Simulation summary

Within PBEsol+D3(BJ), Cs2P2S5O (space group Imm2, no. 44) is found to have an atomic volume of 26.4 Å^3/atom.
Within r2SCAN, Ga3AlMn4La2C2 (space group I4mm, no. 107) is found to have an atomic volume of 16.2 Å^3/atom.
Within PET-OMat-S (machine-learned potential), Sn2P2TeSe (space group Imm2, no. 44) (remark: without LO-TO splitting) is found to have a highest-frequency Γ mode without LO–TO splitting of 482 cm^-1.
Within MACE-MPA-0 (machine-learned potential), Ru3Ni2Al5 (space group P2/m) is found to have an atomic volume of 13.0 Å^3/atom.
RuScSr2O6 (space group Fm-3m, no. 225) (at the lattice parameters of Ba2ScRuO6) was studied in LDA, where its total magnetic moment per atom equals 0.17 Bohr magnetons per atom.
Ca2O2Cl3 (space group C2/m, no. 12) (-3% [100] uniaxial strain, lateral dimensions fixed) was studied in r2SCAN, where its mean density of states in a window of roughly ±0.2 eV centred on EF equals 0.635 states/eV per atom.
Y2AsBi (space group P4/nmm, no. 129) was studied in PET-MAD-S 1.6 (machine-learned potential), where its ΔEf equals -1.01 eV/atom.
Within LDA, BaSiS3 (space group C2/m) (on the lattice of BaSiSe3) is found to have a calculated band gap of 2.78 eV.
Within MACE-MPA-0 (machine-learned potential), MoW4Nb (space group C2/m, no. 12) (-3% uniaxial deformation along [010]) (remark: without LO-TO splitting) is found to have a highest-frequency Γ mode without LO–TO splitting of 264 cm^-1.
PdTa (space group P4/mmm, no. 123) was studied in PBEsol (remark: without LO-TO splitting), where its highest-frequency Γ mode without LO–TO splitting equals 182 cm^-1.
Within SG4, CsBrF6 (space group R-3m, no. 166) ((11-20) biaxial strain, ε = +2.25%) is found to have a lowest optical phonon frequency at Γ (imaginary shown as negative) of -27.43 cm^-1.
Within LDA, AlGa2Sb3 (space group P3m1, no. 156) (remark: doubtful: the gap is so narrow that the bands may be crossed or inverted) is found to have a calculated lowest direct band-gap energy E_dir of 0.128 eV.
Within PET-MAD-S 1.6 (machine-learned potential), HgZn5Se6 (space group C222) is found to have a B0 of 58 GPa.
Within HSE06, Ag2AuPt3Pd4La2 (space group Pm, no. 6) is found to have a ΔEf of -0.74 eV/atom.
Within LDA, VGeO4 (space group I-4, no. 82) is found to have a total magnetic moment per atom of 0.17 Bohr magnetons per atom.
Within LDA, PbCoNb (space group F-43m, no. 216) is found to have a lowest optical phonon frequency at Γ (imaginary shown as negative) of 184.6 cm^-1 and a signed birefringence (nε − nω) of 0.000.